Calculated properties

According to DFT (PBEsol), an Ag3SnP7(010) slab (space group P21/m) (thickness t = 11.0 Å) has an average nearest-neighbor distance of 2.272 Å, a separation of the film's two opposite outermost atomic planes of 9.824 Å and a minimum nearest-neighbour distance of 2.044 Å.
At the DFT (PBE) level, a CdCaAsCl(11-20) slab (space group P-6m2) (thickness t = 4.7 Å) shows an average nearest-neighbor distance of 2.629 Å, a separation of the film's two opposite outermost atomic planes of 3.201 Å and a minimum nearest-neighbour distance of 2.587 Å.
At the DFT (PBEsol) level, a 2D slab of Si3As2P shows an average nearest-neighbor distance of 2.324 Å, a distance between the outermost atomic planes of 4.925 Å, a mean separation ⟨d⟩ between phosphorus and its 3 closest neighbors of 2.291 Å and a mean separation ⟨d⟩ between arsenic and its 3 closest neighbors of 2.381 Å.
At the DFT (PBE) level, a B20 CoSi(001) slab (thickness t = 4.4 Å) shows an average nearest-neighbor distance of 2.297 Å, a separation of the film's two opposite outermost atomic planes of 2.868 Å and a minimum nearest-neighbour distance of 2.283 Å.
According to PBE+D3(BJ), a 2D slab of SnCuO2 (space group P4mm) (3 monolayers) has an average nearest-neighbor distance of 2.028 Å, a distance between the outermost atomic planes of 9.984 Å and a mean interlayer d-spacing of 4.226 Å.
At the DFT (PBEsol) level, an ordered Hf0.5Ti0.5Si(100) slab (space group Pmn21) (thickness t = 3.7 Å) shows an average nearest-neighbor distance of 2.515 Å, a separation of the film's two opposite outermost atomic planes of 2.140 Å and a minimum nearest-neighbour distance of 2.419 Å.
At the DFT (PBEsol) level, a (110) film of BeNi (about 11 Å thick, with Ga for the outermost Be) shows an average nearest-neighbor distance of 2.236 Å, a distance between the outermost atomic planes of 10.28 Å and a shortest interatomic distance between a substituted site and the remainder of the film of 2.325 Å.
At the DFT (PBEsol) level, a CoPd(001) slab (space group C2/m) (thickness t = 8.7 Å) shows an average nearest-neighbor distance of 2.488 Å, a separation of the film's two opposite outermost atomic planes of 7.287 Å and a minimum nearest-neighbour distance of 2.428 Å.
At the DFT (PBEsol) level, a MgNiTe4(001) slab (space group P21/c) (thickness t = 13.4 Å) shows an average nearest-neighbor distance of 2.606 Å, a separation of the film's two opposite outermost atomic planes of 11.85 Å and a minimum nearest-neighbour distance of 2.523 Å.
According to DFT (PBEsol), the (11-20) surface of CsNiCl3 (space group P63/mmc) (7.1 Å film) has an average nearest-neighbor distance of 2.554 Å, a separation of the film's two opposite outermost atomic planes of 6.423 Å and a minimum nearest-neighbour distance of 2.307 Å.
According to rev-vdW-DF2, a 2D slab of Ge3SSeTe (space group P3m1) (1L nanosheet) has an average nearest-neighbor distance of 2.611 Å, a distance between the outermost atomic planes of 9.270 Å and a lattice parameter along the a axis of 3.829 Å.
At the DFT (PBEsol) level, the (11-20) surface of CoCuSi4 (space group R-3m) (3.8 Å film) shows an average nearest-neighbor distance of 2.308 Å, a separation of the film's two opposite outermost atomic planes of 2.301 Å and a minimum nearest-neighbour distance of 2.283 Å.